Zn$_{2}$In$_{2}$NbN$_{5}$ (P2$_{1}$); r2SCAN; calculated band gap E$_{g}$: 1.82 eV
Cs6Te2S (P-31m); HSE06; calculated band gap E$_{g}$: 2.15 eV
MgSnO (P3m1); r2SCAN+rVV10; calculated band gap E$_{g}$: 0.00 eV
Al2SnAs2 (P3); r2SCAN+rVV10; calculated band gap E$_{g}$: 0.26 eV
rutile-type osmium(IV) oxide; r2SCAN; calculated band gap E$_{g}$: 0.00 eV
BiNbO4 (P63); DD-r2SCANH with spin-orbit coupling; calculated band gap E$_{g}$: 5.37 eV; vs expt.: BiNbO4 (phase not stated): band gap = 2.6 eV
Sr$_{3}$Fe$_{2}$O$_{5}$F$_{2}$ (I4/mmm); HSE06; calculated band gap E$_{g}$: 3.66 eV
Ta$_{2}$O$_{4}$(CO$_{3}$) (C2/c); r2SCAN+rVV10; calculated band gap E$_{g}$: 2.88 eV
Tl$_{2}$WO$_{6}$ (P321); B3LYP; calculated band gap E$_{g}$: 2.56 eV